Calculated properties

With r2SCAN+rVV10, we obtain for amorphous Ge19Se50Te31 (remark: a learned potential made the glass) a ρ of 4.719 g cm⁻³, a Young modulus of 15.5 GPa, a mean coordination number (MCN) of 2.43, a bond length (mean) of 2.494 Å and a ΔE$_{form}$ of -0.0663 eV atom⁻¹.

Calculations on amorphous Sb5Se48Te47 with r2SCAN+rVV10 (remark: a learned potential made the glass) yield a ρ of 5.200 g cm⁻³, a Young modulus of 17.5 GPa, a mean coordination number (MCN) of 2.26, a bond length (mean) of 2.643 Å and a ΔE$_{form}$ of 0.0748 eV atom⁻¹.

With r2SCAN+rVV10, we obtain for amorphous Sb46Ge24Se30 (remark: a learned potential made the glass) a ρ of 5.488 g cm⁻³, a Young modulus of 31.0 GPa, a mean coordination number (MCN) of 2.98, a bond length (mean) of 2.665 Å and a ΔE$_{form}$ of -0.00568 eV atom⁻¹.

Calculations on glassy S$_{40}$Ge$_{32}$As$_{14}$Sb$_{14}$ with a learned potential yield a ρ of 4.046 g cm⁻³, a number of atoms per unit volume of 38.31 atoms/nm³ and an average CN of 2.938.

Calculations on amorphous Ta50Bi36Ti14 oxide with r2SCAN+rVV10 (remark: a learned potential made the glass) yield a ρ of 7.578 g cm⁻³, a Young modulus of 74.0 GPa, an average cation coordination number of 5.60, a bond length (mean) of 2.085 Å and a ΔE$_{form}$ of -2.58 eV atom⁻¹.

Calculations on glassy Te$_{45}$Si$_{25}$Se$_{25}$Ge$_5$ with r2SCAN+rVV10 (remark: a learned potential made the glass) yield a ρ of 4.293 g cm⁻³, a Young modulus of 15.7 GPa, a mean coordination number (MCN) of 2.62, a bond length (mean) of 2.481 Å and a ΔE$_{form}$ of -0.123 eV atom⁻¹.

With DFT-r2SCAN, we obtain for melt-quenched amorphous Co$_{62}$Zr$_{17}$Fe$_{14}$Ni$_7$ (remark: a learned potential made the glass) a ρ of 8.219 g cm⁻³, a mean coordination number (MCN) of 12.4, a bond length (mean) of 2.631 Å and a ΔE$_{form}$ of -0.0310 eV atom⁻¹.

With DFT-r2SCAN, we obtain for melt-quenched amorphous Co$_{88}$Zr$_{12}$ (remark: a learned potential made the glass) a ρ of 8.534 g cm⁻³, a bond length (mean) of 2.592 Å and a ΔE$_{form}$ of 0.00803 eV atom⁻¹.

With r2SCAN+rVV10, we obtain for glassy Si$_{0.72}$Al$_{0.28}$O$_x$N$_y$ (N/(N+O) = 0.15) (remark: a learned potential made the glass) a ρ of 2.554 g cm⁻³, a Young modulus of 99.4 GPa, an average cation coordination number of 4.03, a bond length (mean) of 1.684 Å and a ΔE$_{form}$ of -2.66 eV atom⁻¹.

Calculations on glassy S$_{56}$Si$_{24}$Ag$_{20}$ with r2SCAN+rVV10 (remark: a learned potential made the glass) yield a ρ of 3.473 g cm⁻³, a Young modulus of 32.6 GPa, a mean coordination number (MCN) of 3.44, a bond length (mean) of 2.368 Å and a ΔE$_{form}$ of -0.468 eV atom⁻¹.

Calculations on amorphous Ge30Te39S26Se5 with r2SCAN+rVV10 (remark: a learned potential made the glass) yield a ρ of 4.469 g cm⁻³, a Young modulus of 20.8 GPa, a mean coordination number (MCN) of 2.64, a bond length (mean) of 2.481 Å and a ΔE$_{form}$ of -0.0940 eV atom⁻¹.

With r2SCAN+rVV10, we obtain for glassy Si$_{0.8}$La$_{0.2}$O$_x$N$_y$ (N/(N+O) = 0.2) (remark: a learned potential made the glass) a ρ of 3.435 g cm⁻³, a Young modulus of 87.9 GPa, an average cation coordination number of 4.57, a bond length (mean) of 1.921 Å and a ΔE$_{form}$ of -2.70 eV atom⁻¹.